Simulation summary

a-InGaZnO₄, O atom (bonded to 1 In, 2 Ga and 1 Zn; 2.98 Å from the defect) at an O vacancy holding one H (charge -1; as H on metal; the missing O was bonded to 2 Ga and 1 Zn; nearest metals Ga at 1.6 Å, Zn at 1.6 Å, Ga at 1.9 Å, Zn at 3.6 Å and Ga at 3.8 Å) by r²SCAN (remark: not checked against measurements; a learned potential made the glass; metals trap two of the electrons, and in HSE06 such forms are almost never as stable as charge +1; includes a lasting rearrangement of the glass; without the cell's charged background, about 0.2 eV higher per unit of positive charge; with the core hole its sign may differ) => initial-state O 1s core-level shift (CLS) from the mean O binding energy in the defect-free film 0.28 eV, O 1s binding energy shift without final-state effects, relative to the same atom in the absence of the defect -0.24 eV
surface-bound SiF₂N(CH₃)₂ on silicon-terminated tetragonal WSi₂(112) by RPBE//rev-vdW-DF2 (remark: the same calculation in rev-vdW-DF2 missed its lab check) => formation energy referenced to gas-phase CH₄, NH₃, SiH₄, HF and H₂ -0.92 eV